First-principles data

titanium vanadium oxide (TiV3O8) (C2/m) was studied in DFT (PBEsol), where its net spin moment equals 0.25 μ_B/atom.

Within DFT (PBEsol), the Ru-Ir-Co compound Ru3Ir2Co (C2/m) (+1% biaxial strain in the (100) plane) is found to have a net spin moment of 0.10 μ_B/atom.

YCrGe3 (P63/mmc) (spins ferromagnetic) was studied in optB88-vdW, where its net spin moment equals 0.25 μ_B/atom.

SrMnOTe (Cmcm) was studied in DFT (PBE), where its net spin moment equals 0.93 μ_B/atom.

Within DFT (PBE), the Y-Mn-Ni compound Y3MnNi5 (R-3) is found to have a net spin moment of 0.00 μ_B/atom.

Within DFT (PBEsol), RuPd2Co3Si3 (Amm2) (+0.75% shear strain between [001] and [100]) is found to have a net spin moment of 0.23 μ_B/atom.

MnZn3 (P4/mmm) (+2.25% biaxial strain in the (100) plane) was studied in revPBE, where its net spin moment equals 0.00 μ_B/atom.

Within PBE0, alpha′-NaV2O5 is found to have a net spin moment of 0.12 μ_B/atom.

Within DFT (PBEsol), CaMnSSe (Cm) is found to have a net spin moment of 0.00 μ_B/atom.

Within DFT (PBE), the Pd-Ni-Al compound PdNi9Al2 (P4/mmm) is found to have a net spin moment of 0.23 μ_B/atom.

iron cobalt nickel boride (FeCo2NiB2) (Fmm2) (-2% biaxial strain in the (100) plane) was studied in WC, where its net spin moment equals 0.67 μ_B/atom.

tantalum vanadium oxide (TaVO4) (Pmn21) (on the lattice of TaNbO4) was studied in DFT (PBEsol), where its net spin moment equals 0.31 μ_B/atom.

BiMnS3 (C2/m) (+0.75% biaxial strain in the (010) plane) was studied in r2SCAN+rVV10, where its net spin moment equals 0.00 μ_B/atom.

Within vdW-DF-cx, calcium manganese selenide (CaMnSe3) (I4/m) (remark: not the ground state) is found to have a net spin moment of 0.00 μ_B/atom.

Within r2SCAN meta-GGA, potassium cobalt fluoride (K3Co2F9) (P63/mmc) is found to have a net spin moment of 0.57 μ_B/atom.

Within DFT-LDA, tungsten vanadium sulfide (WVS4) (P-6m2) (+1% uniaxial strain along [1-100]) is found to have a net spin moment of 0.00 μ_B/atom.

manganese molybdenum nitride (MnMoN2) (P-6m2) (on the lattice of WMoN2) was studied in WC, where its net spin moment equals 0.85 μ_B/atom.

Within r2SCAN meta-GGA, strontium cobalt manganese oxide (Sr5Co2MnO10) (Cm) is found to have a net spin moment of 0.60 μ_B/atom.

Within PBE+U, Cd2FeGeO5 (P4/nmm) is found to have a net spin moment of 0.44 μ_B/atom.

infinite-layer CaCoO2 (P4/mmm) (+1.6% uniaxial strain along [100]) was studied in DFT-LDA, where its net spin moment equals 0.48 μ_B/atom.

Within DFT-LDA, the Ca-Mn-Bi compound CaMnBi2 (P4/nmm) (+3.6% biaxial strain in the (100) plane) is found to have a net spin moment of 0.00 μ_B/atom.

Cu2SnF6 (P-31m) was studied in DFT (PBE), where its net spin moment equals 0.02 μ_B/atom.

sodium strontium vanadium oxide (NaSrVO4) (Pnma) was studied in r2SCAN meta-GGA, where its net spin moment equals 0.00 μ_B/atom.

the Fe-Co-Ni compound Fe7Co4Ni3 (P4mm) was studied in DFT (PBEsol), where its net spin moment equals 1.98 μ_B/atom.